{"formula": "cubic AlOs", "sg": "Pm-3m", "case": "P_i diffusion", "xc": "PBEsol + harmonic transition-state theory on rescaled r2SCAN geometries and vibrations", "remark": "not checked against measurements; most of the impurity would be trapped at vacancies, so a measured diffusivity would be lower", "log₁₀ D (D in m²/s) at 100 °C": -12.6, "log₁₀ D (D in m²/s) at 400 °C": -9.7, "log₁₀ D (D in m²/s) at 800 °C": -8.3, "Arrhenius activation energy Ea of diffusion at 400 °C [eV]": 0.48, "common logarithm of the diffusion frequency factor D₀ in m²/s at 400 °C": -6.1}
{"formula": "amorphous Ga-Zn oxide (Ga:Zn = 1:1)", "case": "Ga atom (bonded to 4 O; 3.18 Å from the defect) at an O vacancy holding one H (charge +1; as H on metal; the missing O was bonded to 1 Ga and 2 Zn; nearest metals Zn at 1.6 Å, Zn at 1.9 Å, Ga at 2.8 Å, Ga at 3.2 Å and Ga at 3.4 Å)", "xc": "LAK on r2SCAN geometries", "remark": "such values missed their lab check; a learned potential made the glass; includes a lasting rearrangement of the glass", "⁷¹Ga C_Q [MHz]": 21.2}